formula	system	theory	remark	spin density integrated over the atom's Voronoi cell [electrons]
3C-carborundum	molybdenum substitutional on silicon (Mo_{Si}), 3C polytype, charge 0, spin 1, about Td symmetry, nucleus: Mo with 4 C at 2.03 Å, part of the defect and with the most spin	DD-PBE0 on HSE06 geometries	-	1.531
c-elemental silicon	tellurium–sulfur complex (Te_{Si}–S_{Si}), charge +1, spin 1/2, about Cs symmetry, nucleus: Te with 3 Si at 2.56 to 2.57 Å, part of the defect, 4.04 Å from the atom with the most spin	r2SCAN on HSE06 geometries	probably depends on the cell's size; sensitive to the k-mesh	0.011